Calculated properties

In20LuLa11O48 [F222] | HSE | formation energy: -2.3 eV per atom
Zr3Ba2S8 [C2/m] | r2SCAN+rVV10 | static permittivity that screens a point charge: 19.3
TiGe64 [P-43m] | r²SCAN | volume: 23 Å³ per atom
Ga2SiTe [I-42d], Ga self-interstitial | r2SCAN+rVV10 (remark: may include the filling of a band) | binding energy of one added Ga atom: -2.44 eV